[HSE] rutile (titanium dioxide), W incorporated on the Ti sublattice, charge +1, spin 1/2, about D2h symmetry, nucleus: Ti with 6 O at 1.93 to 1.99 Å, 2.98 Å from the atom with the most spin, mean of 2 alike (remark: hardly checked against measurements for such a metal): ⁴⁷Ti principal hyperfine coupling constant (smallest in magnitude) = -7.94 MHz, ⁴⁷Ti hyperfine matrix eigenvalue with the second-largest absolute value = -8.06 MHz, ⁴⁷Ti hyperfine matrix eigenvalue with the largest absolute value = -8.67 MHz, core spin-polarisation contribution to the ⁴⁷Ti Fermi contact term = 1.89 MHz
[r2SCAN on HSE06 geometries] β-Si3N4 in P63/m, interstitial Si, charge -3, spin 1/2, about C3h symmetry, nucleus: N with 3 Si at 1.70 to 1.81 Å, 3.01 Å from the atom with the most spin, mean of 6 alike: ¹⁴N quadrupole coupling constant e²qQ/h = -2.35 MHz, ∫(ρ↑ − ρ↓) dV over the atom's Voronoi cell = 0.035 electrons
[r2SCAN+rVV10] amorphous SiO2 with 4.1 OH per nm², reaction O-H* + HfCpCl3 → O-HfCl3* + CpH (HfCpCl3 = trichloro(cyclopentadienyl)hafnium) at a full inhibitor layer of bis(dimethylamino)dimethylsilane (bound by SiMe2(NMe2)2 + H* → SiC4H12N* + C2H7N; 2.1 per nm²), 1.45 nm² cell (remark: an unconfirmed saddle; one patch of a glass that a learned potential made; the slab has a lower form): atoms-in-molecules (AIM) charge of the reacting O atom at the transition state = -1.49 e, atoms-in-molecules (AIM) charge of the reacting H atom at the transition state = 0.45 e, atoms-in-molecules (AIM) charge of the reacting Hf atom at the transition state = 2.46 e, atoms-in-molecules (AIM) charge of the reacting C atom at the transition state = -0.19 e
[RPBE//rev-vdW-DF2] reaction star-C4* → CCC* + C* on Si-terminated tetragonal MoSi2(112), star-C4: three bare carbon atoms around a fourth (remark: not checked against measurements; the surface itself rearranges): ΔE_rxn (species adsorbed separately) = -0.38 eV
[PBEsol on r2SCAN+rVV10 geometries] H/Ru(0001) (1 ML, fcc hollow): work function φ = 5.03 eV
[optB88-vdW//rev-vdW-DF2] atomic Rh adsorbed on Rh(211) (remark: the same calculation in rev-vdW-DF2 missed its lab check): formation energy relative to Rh(s) = 0.38 eV
[r2SCAN+rVV10//rev-vdW-DF2] NH₂* dissociation to NH* + H* at the (111) surface of molybdenum (remark: not checked against measurements): ΔE_rxn (species adsorbed separately) = -0.28 eV
[r²SCAN] non-crystalline In–Ga–Zn oxide with [In]:[Ga]:[Zn] = 4:2:3, In atom (bonded to 5 O; to 6 O without the defect; 2.58 Å from the defect) at interstitial H (charge -1; as a hydroxyl; nearest metals Zn at 2.4 Å, In at 2.6 Å, In at 2.6 Å, In at 3.0 Å and In at 3.0 Å) (remark: not checked against measurements; a learned potential made the glass; it may ionize in a larger cell; metals trap two of the electrons, and in HSE06 such forms are almost never as stable as charge +1; includes a lasting rearrangement of the glass; without the cell's charged background, about 0.2 eV higher per unit of positive charge; with the core hole its sign may differ): initial-state ΔBE(In 1s) vs. the In mean in the defect-free film = 0.31 eV, ΔE_B(In 1s, initial state) with respect to the same site in the defect-free cell = 0.08 eV
[r²SCAN] zincblende gallium arsenide, interstitial Ni atom, total magnetic moment 1 μB for q = +1 and 0 μB for q = 0, metastable configuration at q = 0 (remark: one charge would lose its carrier to a band; such values missed their lab check): E(q = 0, R_eq of q = +1) − E(q = 0, R_eq of q = 0) = 0.61 eV
[harmonic transition-state theory on RPBE//rev-vdW-DF2] CH₃C(C)(CH₂)NH₂* → CH₃C(C)CH₂* + NH₂* on the Mo/N-terminated β-Mo₂N(001) surface: log10 of the forward rate coefficient in s⁻¹ at 200 °C = 5.1, log10 of the forward rate coefficient in s⁻¹ at 300 °C = 6.8, log10 of the forward rate coefficient in s⁻¹ at 400 °C = 8.0, 300 °C reverse rate constant per site at unit coverages, log10(k/s⁻¹) = 1.8
[r2SCAN+rVV10//rev-vdW-DF2] Cl-elimination step cyclo[CH(SiCl₂)CHCHCHCH]* → cyclo[CH(SiCl)CHCHCHCH]* + Cl* on a CoSi₂(110) slab with Co/Si termination (remark: the same calculation in rev-vdW-DF2 missed its lab check): transition-state energy relative to the adsorbed reactant = 0.43 eV
[HSE] O on S's site in free-standing monolayer MoS2 (2H) under 2% biaxial compression (remark: a lower bound, as the guest's own compounds aren't counted; not checked against measurements): E^f(q = 0) at the Mo-rich limit, O chemical potential set by gaseous O₂ = -2.73 eV, E^f(q = 0) at the S-rich limit, O chemical potential set by gaseous O₂ = -1.29 eV
[r2SCAN (VASP)] cubic germanium in Fd3̄m, selenium replacing germanium at the intrinsic stacking fault on the (111) plane, q = 0, with respect to the same defect in the bulk (remark: not checked against measurements; the reference site may not be converged): relative energy of the site with local hexagonal stacking at a distance of 0.4 Å from the middle of the fault = -0.306 eV, relative energy of the site with local hexagonal stacking at a distance of 2.9 Å from the middle of the fault = -0.057 eV, relative energy of the site with local cubic stacking at a distance of 3.7 Å from the middle of the fault = -0.187 eV, relative energy of the site with local cubic stacking at a distance of 10.3 Å from the middle of the fault = -0.031 eV
[r2SCAN+rVV10] gaseous InF2(NMe2): dimerization energy per dimer, negative if bound = -2.72 eV
[HSE06 ΔSCF on r2SCAN geometries] underdense amorphous InGaZnO₄ of density 5.24 g/cm³, O atom (of a hydroxyl; neighbours Zn at 2.05 Å (which has 5 O), In at 2.15 Å (6 O); H at 0.971 Å; 0.97 Å from the defect) at interstitial H (charge -1; as a hydroxyl; nearest metals Zn at 2.7 Å, In at 2.7 Å, Ga at 3.0 Å, Ga at 3.1 Å and In at 3.2 Å) (remark: a learned potential made the glass; metals trap two of the electrons, and in HSE06 such forms are almost never as stable as charge +1; includes a lasting rearrangement of the glass; without the cell's charged background, about 0.2 eV higher per unit of positive charge): oxygen 1s core-level binding energy minus its mean value in the film without defects = 0.41 eV
[binary-encounter-Bethe (BEB) theory on Hartree-Fock orbitals with an ωB97M-V threshold] gaseous SnH3(OH), name: trihydrido(hydroxo)tin (remark: not checked against measurements): maximum total ionisation cross section by electron impact = 6.61 Å², electron energy at the peak of the ionisation cross section = 71 eV
[transition-state theory on r2SCAN+rVV10] monoclinic ZrO₂(1̄11), hydroxylated (4.5 bridging OH per nm²), bis(tert-butylimido)bis(dimethylamido)molybdenum adsorbed, at a gas pressure of 10 Pa, in a 1.33 nm² simulation cell (remark: not checked against measurements; includes a rearrangement of the surface): log10 of the fractional coverage of physisorbed or chemisorbed intact molecules in equilibrium with the gas at 250 °C, not counting reactions = -0.5
[rev-vdW-DF2] WO₂Cl₂ on an otherwise clean Cu(111) surface, molecular adsorption, coverage 1.14 nm⁻² (remark: at best metastable, as a reacted form is lower in r2SCAN+rVV10): minimum O-Cu distance between adsorbate O and surface Cu = 2.11 angstrom
[scalar-relativistic r2SCAN] two-atom system of uncharged Ru and Ir in free space, putative electronic ground state: HOMO eigenvalue at an interatomic distance of 1.5 Å = -3.90 eV, HOMO eigenvalue at an interatomic distance of 1.6 Å = -3.97 eV, HOMO eigenvalue at an interatomic distance of 1.8 Å = -3.78 eV, HOMO eigenvalue at an interatomic distance of 2 Å = -4.88 eV
[HSE06 on r2SCAN geometries] amorphous In-Ga-O with In:Ga = 3:1, Ga atom (neighbours O at 1.94, 1.95, 1.95 and 1.98 Å; H at 1.66 Å; nearest metal In at 2.96 Å; 1.66 Å from the defect) at an O vacancy holding two H (charge 0; as two H on metals; the missing O was bonded to 2 In and 2 Ga; nearest metals Ga at 2.1 Å, In at 2.1 Å, Ga at 2.2 Å, In at 2.5 Å and Ga at 3.3 Å) (remark: such values missed their lab check; a learned potential made the glass): ⁷¹Ga NMR quadrupolar coupling parameter C_Q = 22.8 MHz, EFG tensor asymmetry = 0.35
[ωB97M-V//ωB97X-D3(BJ)] GaF₃ + SiH₂Cl₂ → Ga(SiHCl₂)F₂ + HF (silylation, gas phase): ratio of the Eckart tunneling-corrected to the uncorrected rate constant for the highest TS at 100 °C = 3.2, ratio of the Eckart tunneling-corrected to the uncorrected rate constant for the highest TS at 200 °C = 2, ratio of the Eckart tunneling-corrected to the uncorrected rate constant for the highest TS at 300 °C = 1.6, ratio of the Eckart tunneling-corrected to the uncorrected rate constant for the highest TS at 400 °C = 1.4
[ωB97X-D3(BJ)] gaseous Ru(EtCp)Et(CO), name: carbonyl(ethyl)(ethylcyclopentadienyl)ruthenium: ZPE = 5.872 eV
[CCSD(T)//ωB97X-D3(BJ)] gaseous Ir(OMe), name: methoxoiridium (remark: not checked against measurements): adiabatic ionization potential = 8.34 eV, electron affinity at the fixed neutral geometry = 1.36 eV
[r²SCAN] hexagonal zinc oxide in P6₃mc, I3 (T2) fault on the (0001) plane, with a periodicity of 52 Å (remark: not checked against measurements): calculated decrease in band gap = 0.051 eV, valence band maximum relative to that of the perfect crystal = 0.029 eV, conduction band offset relative to the perfect crystal (positive upward) = -0.021 eV